DFT results

| compound | case | method | remark | oxygen-17 quadrupolar coupling C_Q [MHz] | quadrupolar asymmetry parameter η_Q |
|---|---|---|---|---|---|
| amorphous In-Ga oxide (In:Ga = 1:1) | O atom (neighbours Ga at 1.92 Å (which has 5 O), In at 2.11 Å (5 O), In at 2.23 Å (6 O), In at 2.40 Å (4 O); 2.73 Å from the defect) at an O vacancy (charge 0; the missing O was bonded to 2 In and 1 Ga; nearest metals Ga at 1.6 Å, In at 2.0 Å, In at 2.3 Å, In at 3.6 Å and In at 3.7 Å) | LAK on r²SCAN geometries | such values missed their lab check; a learned potential made the glass | -2.14 | 0.16 |
| amorphous InZnO_x (In/Zn = 1/2) | O atom (bonded to 2 In and 2 Zn; 3.47 Å from the defect) at an O vacancy (charge +2; the missing O was bonded to 2 In and 2 Zn; nearest metals Zn at 2.2 Å, In at 2.5 Å, Zn at 2.6 Å, In at 2.6 Å and Zn at 3.3 Å) | r2SCAN | such values missed their lab check; a learned potential made the glass | 2.09 | 0.88 |